DFT results

compound & symmetry & theory & result \\
\hline
monoclinic TbSb$_{3}$Se$_{6}$ & P2$_{1}$/m & r²SCAN+rVV10, harmonic & lowest zone-centre optical mode frequency calculated with r2SCAN (negative if imaginary) 32 cm^-1; ω$_{max}$(Γ) (r2SCAN, no LO-TO splitting) 227 cm^-1; lowest cell-doubling phonon frequency (r2SCAN, negative if imaginary) 13 cm^-1; largest-magnitude imaginary frequency in the r2SCAN phonon spectrum (shown as negative, 0 if none) 0 cm^-1; highest r2SCAN phonon frequency 229 cm^-1; ⟨ω$_{ph}$⟩ (r2SCAN) 121 cm^-1 \\
monoclinic CCPSe (CuCrP$_{2}$Se$_{6}$) & C2/c & harmonic phonons (r²SCAN+rVV10, with PBEsol+U's Born charges) & lowest zone-centre optical mode frequency calculated with r2SCAN (negative if imaginary) 18 cm^-1; ω$_{max}$(Γ) (r2SCAN, no LO-TO splitting) 491 cm^-1; lowest cell-doubling phonon frequency (r2SCAN, negative if imaginary) 13 cm^-1; largest-magnitude imaginary frequency in the r2SCAN phonon spectrum (shown as negative, 0 if none) 0 cm^-1; highest r2SCAN phonon frequency 493 cm^-1; ⟨ω$_{ph}$⟩ (r2SCAN) 184 cm^-1 \\
orthorhombic ZnAl$_{2}$GeN$_{4}$ & Pmn2$_{1}$ & r²SCAN, harmonic & lowest zone-centre optical mode frequency calculated with r2SCAN (negative if imaginary) 141 cm^-1; ω$_{max}$(Γ) (r2SCAN, no LO-TO splitting) 793 cm^-1; lowest cell-doubling phonon frequency (r2SCAN, negative if imaginary) 117 cm^-1; largest-magnitude imaginary frequency in the r2SCAN phonon spectrum (shown as negative, 0 if none) 0 cm^-1; highest r2SCAN phonon frequency 869 cm^-1; ⟨ω$_{ph}$⟩ (r2SCAN) 473 cm^-1 \\
orthorhombic Nd$_{2}$Ir & Pnma & r²SCAN, harmonic & lowest zone-centre optical mode frequency calculated with r2SCAN (negative if imaginary) 35 cm^-1; ω$_{max}$(Γ) (r2SCAN, no LO-TO splitting) 151 cm^-1; lowest cell-doubling phonon frequency (r2SCAN, negative if imaginary) 20 cm^-1; largest-magnitude imaginary frequency in the r2SCAN phonon spectrum (shown as negative, 0 if none) 0 cm^-1; highest r2SCAN phonon frequency 156 cm^-1; ⟨ω$_{ph}$⟩ (r2SCAN) 93 cm^-1 \\
hexagonal ScRuP & P$\bar{6}$2m & r²SCAN, harmonic & lowest zone-centre optical mode frequency calculated with r2SCAN (negative if imaginary) 124 cm^-1; ω$_{max}$(Γ) (r2SCAN, no LO-TO splitting) 376 cm^-1; lowest cell-doubling phonon frequency (r2SCAN, negative if imaginary) 7 cm^-1; largest-magnitude imaginary frequency in the r2SCAN phonon spectrum (shown as negative, 0 if none) 0 cm^-1; highest r2SCAN phonon frequency 416 cm^-1; ⟨ω$_{ph}$⟩ (r2SCAN) 237 cm^-1 \\
orthorhombic MgFeIr & Cmcm & r²SCAN, harmonic & lowest zone-centre optical mode frequency calculated with r2SCAN (negative if imaginary) 78 cm^-1; ω$_{max}$(Γ) (r2SCAN, no LO-TO splitting) 335 cm^-1; lowest cell-doubling phonon frequency (r2SCAN, negative if imaginary) 45 cm^-1; largest-magnitude imaginary frequency in the r2SCAN phonon spectrum (shown as negative, 0 if none) 0 cm^-1; highest r2SCAN phonon frequency 343 cm^-1; ⟨ω$_{ph}$⟩ (r2SCAN) 187 cm^-1 \\
hexagonal Ni$_{5}$Si$_{3}$ & P6$_{3}$/mcm & r²SCAN, harmonic & lowest zone-centre optical mode frequency calculated with r2SCAN (negative if imaginary) 84 cm^-1; ω$_{max}$(Γ) (r2SCAN, no LO-TO splitting) 460 cm^-1; lowest cell-doubling phonon frequency (r2SCAN, negative if imaginary) 55 cm^-1; largest-magnitude imaginary frequency in the r2SCAN phonon spectrum (shown as negative, 0 if none) 0 cm^-1; highest r2SCAN phonon frequency 460 cm^-1; ⟨ω$_{ph}$⟩ (r2SCAN) 236 cm^-1 \\
hexagonal LaPdSb & P6$_{3}$/mmc & r²SCAN, harmonic & lowest zone-centre optical mode frequency calculated with r2SCAN (negative if imaginary) -27 cm^-1; ω$_{max}$(Γ) (r2SCAN, no LO-TO splitting) 183 cm^-1; lowest cell-doubling phonon frequency (r2SCAN, negative if imaginary) 34 cm^-1; largest-magnitude imaginary frequency in the r2SCAN phonon spectrum (shown as negative, 0 if none) -27 cm^-1; highest r2SCAN phonon frequency 195 cm^-1 \\